Simulation summary

compound  system  theory  remark  ¹¹⁵In quadrupolar coupling constant C_Q [MHz]  electric field gradient asymmetry parameter
amorphous InGaZnO4 with a low mass density of 5.24 g cm⁻³  In atom (neighbours O at 2.06, 2.07, 2.09 and 2.30 Å; H at 1.80 Å; nearest metal Zn at 2.98 Å; 1.8 Å from the defect) at an O vacancy holding one H (charge +1; as H on metal; the missing O was bonded to 2 In and 2 Zn; nearest metals In at 2.0 Å, Zn at 2.2 Å, In at 2.2 Å, Zn at 2.3 Å and Ga at 3.4 Å)  r2SCAN  such values missed their lab check, which had only other elements; a learned potential made the glass  -206  0.28